Computed values

Task: estimate the HSE06 + spin-orbit coupling result for Al0.25Ga0.75N/AlN on AlN(0001).
Answer: conduction-band offset (AlN minus Al0.25Ga0.75N) 1.14 eV, computed band gap E_g of Al0.25Ga0.75N 3.86 eV and computed band gap E_g of AlN 5.64 eV

Q: What does r²SCAN+rVV10 give for hexagonal Ti2InN(0001)/cubic TiC(100)?
A: The interfacial work of separation is 4.14 J/m2, the minimum distance across the interface d_min is 2.16 Å and the contact potential difference Φ(Ti2InN) − Φ(TiC) is 0.274 eV.

Q: What does r²SCAN+rVV10 with HSE06 band edges give for the cubic HoTl(110)/monoclinic As2Se3(010) contact (remark: this method failed a lab check: a barrier's change between two metals on one substrate; 4f levels left out)?
A: The n-type Schottky barrier is 1.14 eV and the p-type Schottky barrier is 0.827 eV.

Task: estimate the r²SCAN+rVV10 with HSE06 band edges result for a hexagonal K3P(10-10)/cubic SrTiO3(110) stack, lattice match 2.
Answer: valence-band offset (K3P minus SrTiO3) 2.92 eV and conduction-band offset (K3P minus SrTiO3) 0.457 eV

Q: What does r²SCAN+rVV10 give for orthorhombic Cu3Sn(001)/rhombohedral CsICl2(01-12) (remark: this method failed a lab check: work of separation)?
A: The interfacial work of separation is 0.685 J/m2.

Task: estimate the r²SCAN+rVV10 with HSE06 band edges result for P212121 KAs(001) on Pnma YF3(010).
Answer: valence-band offset (KAs minus YF3) 7.91 eV and conduction-band offset (KAs minus YF3) -1.06 eV

Task: estimate the r²SCAN+rVV10 result for tetragonal AlInP2(100) [zincblende (110)]/cubic BeSe(100).
Answer: interfacial work of separation 0.698 J/m2, minimum distance across the interface d_min 2.07 Å and interface dipole -0.800 eV

Q: What does HSE06 with r²SCAN's spin-orbit shift give for ZrSe2 on GaSe?
A: The computed band gap E_g of GaSe is 2.98 eV and the computed band gap E_g of ZrSe2 is 1.08 eV.

Task: estimate the r²SCAN+rVV10 result for R-3m Y2C(0001) on P63/mmc BaAgSb(10-10), fit 2 (remark: this method failed a lab check: work of separation).
Answer: interfacial work of separation 1.27 J/m2

Task: estimate the r²SCAN+rVV10 result for D019 Ti3Al(0001)/trigonal CaZn2As2(0001).
Answer: minimum distance across the interface d_min 2.53 Å and interface dipole 0.393 eV

Q: What does r²SCAN give for C49-TiSi2 on SiGe(001)?
A: The areal energy density of the interface is 1.55 J/m2.

Q: What does r²SCAN+rVV10 with HSE06 band edges give for P63/mmc BN(0001) on Fm-3m GeTe(100)?
A: The valence-band offset (BN minus GeTe) is -2.46 eV and the conduction-band offset (BN minus GeTe) is 2.78 eV.

Task: estimate the r²SCAN+rVV10 result for hexagonal Mg(0001)/hexagonal Hf(0001).
Answer: interfacial work of separation 2.71 J/m2, minimum distance across the interface d_min 3.18 Å and contact potential difference Φ(Mg) − Φ(Hf) -0.746 eV

Q: What does r²SCAN+rVV10 give for cubic SrF2(110)/cubic SrTiO3(110), lattice match 3?
A: The interfacial work of separation is 0.852 J/m2, the minimum distance across the interface d_min is 2.04 Å and the interface dipole is -1.98 eV.

Q: What does HSE06 + spin-orbit coupling give for the AlxGa1−xN (x = 0.1875)/In0.0625Al0.0625Ga0.875N interface, coherently strained to (10−10)-oriented Al0.1875Ga0.8125N (remark: this method failed a lab check: barrier for holes)?
A: The valence-band offset (Al0.1875Ga0.8125N minus In0.0625Al0.0625Ga0.875N) is -0.201 eV.

Q: What does r²SCAN give for Ga3Pt in contact with a-Al2O3 (remark: a learned potential made the glass)?
A: The vacuum WF of the gate electrode with the dielectric removed is 4.27 eV and the unrelaxed work of adhesion is 0.696 J/m2.

Q: What does r²SCAN+rVV10 give for the 1L InSe/Mg(0001) interface (remark: the sheet didn't stay whole)?
A: The rigid work of separation is 1.00 J/m2, the interlayer distance is 2.73 Å, the work function Φ of the contact is 3.85 eV and the VL shift on addition of the two-dimensional layer is 0.666 eV.

Task: estimate the r²SCAN+rVV10 result for cubic BAs(110)/antiferroelectric PbZrO3(100).
Answer: interfacial work of separation 0.645 J/m2, minimum distance across the interface d_min 1.41 Å and interface dipole 0.434 eV

Task: estimate the r²SCAN+rVV10 with HSE06 band edges result for a tetragonal PrSF(001)/cubic SrTiO3(110) stack, lattice match 3 (remark: 4f levels left out).
Answer: valence-band offset (PrSF minus SrTiO3) 0.946 eV and conduction-band offset (PrSF minus SrTiO3) -0.313 eV

Task: estimate the r²SCAN+rVV10 result for I-4 ZnAl2Se4(100) on I41/a BaMoO4(001).
Answer: interfacial work of separation 0.206 J/m2, minimum distance across the interface d_min 3.16 Å and interface dipole -0.397 eV

Task: estimate the HSE06 with r²SCAN's spin-orbit shift result for BiOCl on MoSeS.
Answer: computed band gap E_g of MoSeS 1.94 eV and computed band gap E_g of BiOCl 3.51 eV

Q: What does r²SCAN+rVV10 with HSE06 band edges give for a tetragonal Si3Ge(210) [diamond structure (310)]/hexagonal BeO(10-10) stack?
A: The valence-band offset (Si3Ge minus BeO) is 3.75 eV and the conduction-band offset (Si3Ge minus BeO) is -5.02 eV.

Q: What does r²SCAN+rVV10 with HSE06 band edges give for Pm-3m AuZn(100) on I4/mmm Ba2HfS4(001) (remark: this method failed a lab check: a barrier's change between two metals on one substrate)?
A: The n-type Schottky barrier is -0.365 eV and the p-type Schottky barrier is 1.99 eV.

Q: What does r²SCAN+rVV10 give for cubic FeNi3(100)/rhombohedral Al2O3(01-12), lattice match 2?
A: The minimum distance across the interface d_min is 1.98 Å and the interface dipole is 1.07 eV.

Task: estimate the r²SCAN result for CoRu in contact with a-ZrO2 (remark: a learned potential made the glass; this method failed a lab check: effective work function on HfO₂).
Answer: effective work function of the metal on the dielectric 4.51 eV

Q: What does r²SCAN give for Hf2Sn (P63/mmc, no. 194)?
A: The atomic volume is 21.3 Å3/atom.

Task: estimate the r²SCAN+rVV10 result for Cmcm CaAg(010) on R-3m Bi(0001).
Answer: interfacial work of separation 1.05 J/m2, minimum distance across the interface d_min 2.85 Å and contact potential difference Φ(CaAg) − Φ(Bi) -1.25 eV

Q: What does r²SCAN+rVV10 with HSE06 band edges give for a hexagonal AcBr3(10-10)/hexagonal MoTe2(0001) stack?
A: The valence-band offset (AcBr3 minus MoTe2) is -2.63 eV and the conduction-band offset (AcBr3 minus MoTe2) is 1.09 eV.

Q: What does r²SCAN+rVV10 give for the LiF(110)–Rh(111) interface?
A: The interfacial distance is 2.41 Å.

Task: estimate the r²SCAN+rVV10 result for trigonal La2O3(0001)/hexagonal BN(0001).
Answer: interfacial work of separation 0.376 J/m2, minimum distance across the interface d_min 3.03 Å and interface dipole 0.388 eV

Q: What does HSE06 + spin-orbit coupling give for the CdSe/MgSe interface, coherently strained to (001)-oriented MgSe?
A: The conduction-band offset (MgSe minus CdSe) is 1.30 eV, the valence-band offset (CdSe minus MgSe) is 0.901 eV, the computed band gap E_g of CdSe is 1.33 eV and the computed band gap E_g of MgSe is 3.52 eV.

Task: estimate the r²SCAN+rVV10 with HSE06 band edges result for the 1L ZrSe3/Tl(0001) interface (remark: the sheet didn't stay whole; this method failed a lab check: a barrier's change between two contacts, against spectra).
Answer: n-type Schottky barrier 0.442 eV and p-type Schottky barrier 0.782 eV